Computed values

r²SCAN on HSE06 geometries predicts that the (F_O + Sr_Hf) complex in ordered Hf0.5Zr0.5O2 (Pc) (polar orthorhombic phase, Hf and Zr in alternate (001) planes, charge 0, spin 1/2, on the O site with 2 Hf and 1 Zr at a mean 2.11 Å, about C1 symmetry, nucleus: Hf with 7 O at 2.09 to 2.19 Å, 2.12 Å from the atom with the most spin) (remark: this charge is never the stable one; the defect's images may have set the spin's place) has a Voronoi spin population of the atom of -0.007 electrons.

r²SCAN on HSE06 geometries gives Mg on Si's site next to O on C's site in 4H-SiC (P63mc) (4H polytype, charge -1, spin 1/2, on the hexagonal site of C and the quasi-cubic site of Si, about Cs symmetry, nucleus: C with 4 Si at 1.88 to 1.89 Å, 4.45 Å from the atom with the most spin, mean of 2 alike) a Voronoi spin population of the atom of 0.019 electrons.

DD-PBE0 on HSE06 geometries gives the (Sr_Hf + W_Hf) complex in monoclinic hafnium oxide (charge -2, spin 1, about C1 symmetry, nucleus: Hf with 7 O at 2.06 to 2.26 Å, 3.4 Å from the atom with the most spin) a Voronoi spin population of the atom of 0.004 electrons.

r²SCAN on HSE06 geometries predicts that Al on Si's site next to Te on Si's site in diamond cubic Si (Fd-3m) (charge 0, spin 1/2, about C3v symmetry, nucleus: Si with 4 Si at 2.36 Å, 4.49 Å from the atom with the most spin, mean of 3 alike) (remark: the cell is far too small for this state) has a Voronoi spin population of the atom of 0.003 electrons.